Simulation summary

At the r2SCAN meta-GGA level, a (10$\bar{1}$0) slab of Al$_{3}$C$_{2}$CaN [P6$_{3}$/mmc] shows a surface formation energy of 1.42 J/m2.
According to the study of a defect (r2SCAN+rVV10, against HSE06's band edges), a H$_\text{i}$ center in HgISbZn [Pmma] has a ΔE$_{f}$ of the defect at midgap under optimal growth conditions for its formation of 0.98 eV.
According to HSE06 hybrid DFT, Y13HfGe7Se7 [P-1] has a magnetic moment per atom of 0.00 μ_B/atom.
At the r2SCAN meta-GGA level, CaFeCoSi2 [I-4m2, #119] shows a bulk modulus K of 103 GPa.